We ran non-SCC DFTB (tight binding) on rutile-type SiO2 (under 1.5 GPa) and found that its ΔH relative to Fd-3m is 54.24 meV atom⁻¹.

We ran MACE-MPA-0 (machine-learned potential) on anatase TiO2 (under 4.5 GPa) and found that its ΔH relative to Fd-3m is -400.9 meV atom⁻¹.